Simulation summary

crystal & symmetry & case & method & remark & result & observed \\
\hline
Ru5Co2 & R-3m & (11-20) surface, 6.6 Å film & PET-OMat-S (machine-learned potential) & - & surface energy σ 2.55 J/m^2 & - \\
RaB$_2$PbO$_6$ & R-3, rhombohedral & - & B3LYP & - & computed largest gap near E$_F$ 3.876 eV; computed energy separation between the highest filled and lowest empty states 3.876 eV & - \\
sellaite (MgF$_2$) & - & - & TM & doubtful: it includes the strain energy of another functional's geometry & ΔH$_f$ -3.65 eV per atom & formation enthalpy -1124.2 kJ/mol, or -3.8839 eV/atom (298 K) \\
CaMoSiO$_5$ & C2/c, monoclinic & neutral O vacancy (site 2 of 3), 32-atom supercell, referenced to the pure elements & LDA & doubtful: it includes the strain energy of another functional's geometry & formation energy 6.08 eV & - \\
beta-RbSiH$_3$ & - & neutral interstitial Rb, 30-atom supercell, referenced to the pure elements & PBEsol+D3(BJ) & doubtful: it includes the strain energy of another functional's geometry & formation energy 0.95 eV & - \\
PdNi$_4$S$_8$ & F-43m, cubic & - & PET-OMat-S (machine-learned potential) & - & longitudinal wave velocity of the polycrystalline aggregate 5.090 km/s; shear sound speed (polycrystalline) 2.475 km/s; θ$_D$ from elastic constants 321.9 K & - \\
Ga$_2$Al$_2$N$_3$As & P1, triclinic & - & HSE06 & - & density of states N(E) averaged over approximately E$_F$ ± 0.4 eV 0.030 states/eV per atom & - \\
Ca3Al2O6 & I4/mmm & (101) surface, 3.6 Å film & r2SCAN+D4 & - & E$_{vac}$ − E$_{CBM}$ 1.90 eV & - \\
TiFeCuAl & F-43m & - & LDA & doubtful: it includes the strain energy of another functional's geometry & ΔH$_f$ -0.34 eV per atom & - \\
Mg$_2$Si(001) & Pnma, orthorhombic & d$_{slab}$ = 8.0 Å & GGA-PBEsol & - & surface energy σ 0.82 J/m^2 & - \\
TiNbMnRu & F-43m & (110) surface, 8.6 Å film & HSE06 & - & computed bandgap 0.00 eV & - \\
Ti4Co3 & R-3 & Sc substituting for Ti (next to 7 Co and 7 Ti), 1 in 16 & GGA-PBEsol & - & density of states N(E) averaged over approximately E$_F$ ± 0.4 eV 1.153 states/eV per atom; spin polarization near the Fermi level 6.68 %; cell spin magnetic moment 4.673 μB; highest spin magnetic moment among all atomic sites 0.496 μB & - \\
Rb$_2$MnHgCl$_6$ & I4/mmm, tetragonal & Se-on-Cl substitution, 1 out of 18 & GGA-PBEsol & not the ground state & cell spin magnetic moment 14 μB; highest spin magnetic moment among all atomic sites 4.099 μB & - \\
ReB2-type WB$_2$(10-10) & - & d$_{slab}$ = 10.1 Å & r²SCAN & - & average nearest-neighbour interatomic distance 1.902 Å; distance between the top and bottom atomic planes of the slab 8.017 Å; smallest interatomic separation 1.667 Å & - \\
Ni2AgCuIn8 & P422 & Fe substituting for Ni (site 2 of 2), 1 in 4 & HSE06 & doubtful: it includes the strain energy of another functional's geometry & substitution energy E$_{sub}$ 0.81 eV & - \\
NiAs-type AlAs & P63/mmc & Fe substituting for Al, 1 in 18 & r²SCAN & - & unit cell dimension a 3.759 Å; lattice constant c 5.880 Å; mean dopant-site bond length (CN = 6) 2.613 Å; change in cell volume per atom -0.460 % & - \\